Computed values

transition-state theory on rev-vdW-DF2 with r2SCAN+rVV10's prefactor gives a single Ag atom adsorbed on the Cl-passivated Si(100)-2×1 surface with one Cl per dimer atom (remark: the same calculation in r2SCAN+rVV10 missed its lab check on barriers) a single-path hopping rate in the second most favorable direction at 25 °C of 680 s⁻¹, a single-path hopping rate in the second most favorable direction at 100 °C of 46000 s⁻¹, a single-path hopping rate in the second most favorable direction at 250 °C of 5.4e+06 s⁻¹ and a single-path hopping rate in the second most favorable direction at 400 °C of 7.7e+07 s⁻¹.
transition-state theory on rev-vdW-DF2 predicts that F/GaN(10-10) (single adatom, bare surface) (remark: the same calculation in r2SCAN+rVV10 missed its lab check on barriers; the prefactor is assumed, and may be tenfold off) has a single-path hopping rate in the second most favorable direction at 25 °C of 5.3e-24 s⁻¹, a single-path hopping rate in the second most favorable direction at 100 °C of 1.2e-16 s⁻¹, a single-path hopping rate in the second most favorable direction at 250 °C of 3e-08 s⁻¹ and a single-path hopping rate in the second most favorable direction at 400 °C of 0.0015 s⁻¹.
transition-state theory on RPBE with r2SCAN+rVV10's prefactor predicts that a single Cu adatom on Cu(110) (remark: the same calculation in r2SCAN+rVV10 missed its lab check on barriers) has a single-path hopping rate in the second most favorable direction at 25 °C of 1.2e-05 s⁻¹, a single-path hopping rate in the second most favorable direction at 100 °C of 0.038 s⁻¹, a single-path hopping rate in the second most favorable direction at 250 °C of 390 s⁻¹ and a single-path hopping rate in the second most favorable direction at 400 °C of 65000 s⁻¹.